Calculated properties

compound & space group & system & functional & result \\
\hline
zinc-blende GaAs & F-43m & As on Ga's site, charge 0 & r2SCAN & QTAIM charge of a single As atom 0.0 Å away from the defect centre 0.23 e; average partial charge from Bader analysis of 4 arsenic atoms 2.6 Å away from the defect center -0.56 e; average partial charge from Bader analysis of 6 gallium atoms 4.0 Å away from the defect center 0.67 e; average partial charge from Bader analysis of 5 gallium atoms 4.1 Å away from the defect center 0.67 e \\
CuAu-I ordered In0.5Ga0.5As & P-4m2 & Zn substituting for Ga, In and Ga in alternate (001) planes (the real alloy is mostly random), charge -1, atom: As with 1 Ga at 2.44 Å, 1 Zn at 2.47 Å and 2 In at 2.60 Å, 2.5 Å from the defect & r2SCAN & ground-state q_Bader(As) -0.70 e; defect-induced change in the Bader charge on arsenic -0.01 e \\
cubic aluminum arsenide & - & Ge substituting for Al, in the q = +1 charge state & r2SCAN & average partial charge from Bader analysis of 4 arsenic atoms 2.5 Å away from the defect center -1.51 e; average partial charge from Bader analysis of 11 aluminum atoms 4.0 Å away from the defect center 2.01 e \\